Computed values

When one impact of a neutral 50 eV Ar atom on pristine Si0.5Ge0.5(100) in the p(2×2) asymmetric-dimer configuration (incident along the normal, aimed at a point 0.1 Å from the highest atom, which is Ge, on a line that passes 0.09 Å from Ge at the top and 1.84 Å from Ge 1.7 Å below the top, slab at 0 K) is calculated with r²SCAN molecular dynamics (remark: one trajectory, not a mean), the minimum projectile–Ge distance along the trajectory is 1.31 angstrom, the minimum projectile–Si distance along the trajectory is 3.11 angstrom, the maximum recoil energy of any Si target atom is 11.75 eV and the maximum recoil energy of any Ge target atom is 43.13 eV.